First-principles data

Formula	Functional	Adsorbate net charge from Bader charge analysis [e]	Δφ on adsorption at 1.67 nm² per adsorbate [eV]	Maximum harmonic vibrational wavenumber of the adsorbate [cm⁻¹]
Mo(CO)5 on Mo(321)	rev-vdW-DF2	-3.86	0.51	1978